At the optB88-vdW//r²SCAN+rVV10 level, the reaction Hf(OtBu)4 → C16H35HfO4* + H* (by C-H scission, with the H going to the surface's N; Hf(OtBu)4 = tetrakis(tert-butoxo)hafnium) on clean TiN(100) surface (supercell area of 1.78 nm²) (remark: not checked against measurements; the product is barely a minimum) shows a reaction energy (from the separated reactants to the adsorbed products) of -2.09 eV. According to r²SCAN+rVV10, the reaction CoCp(CO)2 → Co(C5H5)(CO)* + CO* (CoCp(CO)2 = dicarbonyl(cyclopentadienyl)cobalt) at a full inhibitor layer of aniline (bound by aniline → C6H6N* + ½ H2; 5.4 per nm²), less one molecule per cell, on bare Cu(111) (1.48 nm² cell) (remark: not checked against measurements) has a reaction energy (from the separated reactants to the adsorbed products) of 1.17 eV. At the optB88-vdW//r²SCAN+rVV10 level, the reaction [CHO2]* + HfCl4 → Cl* + [CHO2]HfCl3* at a full inhibitor layer of HCOOH (bound by HCOOH + OH* → CHO2* + H2O; 6.7 per nm²) on OH-terminated amorphous HfO₂ (6.7 OH nm⁻²) (supercell area of 1.19 nm²) (remark: not checked against measurements; in the adsorbed product the ligand only bridges to the surface; one patch of a glass that a learned potential made) shows a reaction energy (from the separated reactants to the adsorbed products) of -1.14 eV. At the r²SCAN+rVV10 level, the reaction CoCp2 → C10H9Co* + H* (by C-H scission; CoCp2 = bis(cyclopentadienyl)cobalt) on bare W(110) (1.13 nm² cell) (remark: not checked against measurements) shows a reaction energy (from the separated reactants to the adsorbed products) of -4.76 eV. At the r²SCAN+rVV10 level, the reaction C3H10NSi* → CH3* + C2H7NSi* at a full inhibitor layer of hexamethyldisilazane (bound by SiMe3(NHSiMe3) → SiC3H10N* + SiC3H9*; 1.3 per nm²) on clean molybdenum (110) surface (supercell area of 1.54 nm²) (remark: this method missed its lab check on layers' densities and losses; the products may lie far above their lowest places) shows a reaction energy (to the adsorbed products) of -0.58 eV. According to rev-vdW-DF2//r²SCAN+rVV10, the reaction O-H* + Y(MeCp)3 → O-Y(MeCp)2* + MeCpH (Y(MeCp)3 = tris(methylcyclopentadienyl)yttrium) on OH-terminated amorphous SiO₂ (4.1 OH nm⁻²) (supercell area of 1.45 nm²) (remark: not checked against measurements; one patch of a glass that a learned potential made; the slab has a lower form) has a reaction energy (from the separated reactants to the adsorbed products) of -1.60 eV, a reaction energy (from the separated reactants to the separated products) of -0.77 eV, a reaction energy (from the separated reactants to the separated products, with the surface annealed) of -1.30 eV and a desorption energy of the gaseous product of 0.83 eV. At the RPBE//r²SCAN+rVV10 level, the reaction MoF6 → MoF5* + F* on clean ruthenium (101̄0) surface (supercell area of 0.92 nm²) (remark: not checked against measurements; its electronic state is in doubt; r2SCAN+rVV10's magnetism here may be an artefact) shows a reaction energy (from the separated reactants to the adsorbed products, with the surface annealed) of -1.77 eV. According to rev-vdW-DF2//r²SCAN+rVV10, the reaction Hf(NMe2)4 → Hf(NMe2)3* + NMe2* (Hf(NMe2)4 = tetrakis(dimethylamido)hafnium) at a full inhibitor layer of butylphosphonic acid (bound by BuPO3H2 + OH* → PC4H10O3* + H2O; 3.4 per nm²), less one molecule per cell, on amorphous MoO3 with 4.1 OH per nm² (a model of molybdenum's native oxide) (1.46 nm² cell) (remark: not checked against measurements; a structure isn't fully relaxed; one patch of a glass that a learned potential made; other bonds change too; the reference layer relaxed to a lower form) has a reaction energy (from the separated reactants to the adsorbed products) of -1.93 eV.